Computed values

We ran LDA on rhombohedral Al$_2$YSc$_2$N$_5$ (R$\bar{3}$m) and found that its average volume per atom is 10.4 Å3/atom. We ran PET-OMat-S (machine-learned potential) on orthorhombic ordered Sn$_{0.5}$Ge$_{0.5}$O$_2$ (Pmn2$_1$) and found that its average volume per atom is 11.2 Å3/atom.